According to r²SCAN, Zn4SeS3(11-20) surface (R3m) (terminated by Zn4SeS3 over Zn4SeS3) has a theoretical gap at face of 2.14 eV.
At the r2SCAN+rVV10 level, BaSn2Sb2 (barium tin antimonide) (R-3m) shows a formation energy of -0.44 eV per atom.
According to r²SCAN, the (0 0 1) surface of CuMnCrO4 (copper manganese chromium oxide) (Imma) (terminated by Mn2O4 over Cu, from the bulk band edges) has an ionization energy of 5.57 eV.
According to r2SCAN+rVV10, Ge3SbSe6(0 0 1) surface (P2_1/m) (terminated by a half layer of Se over Se and Ge) has a work function of 4.83 eV.
According to r2SCAN with HSE06 band edges, a molybdenum-on-aluminum antisite in Al2MoO6 (aluminum molybdenum oxide) (P4_2/mnm) (remark: further charges may be stable; Its formation energy is below zero at every Fermi level, so either the crystal takes up this defect in bulk, or a competing phase that would limit it isn't listed) has a unpaired electrons (charge +3) of 0.00, a unpaired electrons (charge +2) of 1 and a unpaired electrons (charge +1) of 0.00.
According to HSE, tungsten incorporated on the indium sublattice complexed with zirconium incorporated on the indium sublattice in bixbyite indium(III) oxide (Ia-3) has a transition level above valence band (+4/+3) of 2.11 eV and a transition level below conduction band (+4/+3) of 0.50 eV.
According to r2SCAN+rVV10, Pd2Te3 (palladium telluride) (R-3m) has a states at Fermi level with spin-orbit coupling of 0.52 per eV per atom.
At the r²SCAN level, the (1 0 1) surface of SrMgSi (strontium magnesium silicide) (Pnma) (terminated by SrSi over Sr) shows an outer atoms move out from slab middle (Si) of -0.21 Å and an outer atoms move out from slab middle (Sr) of 0.14 Å.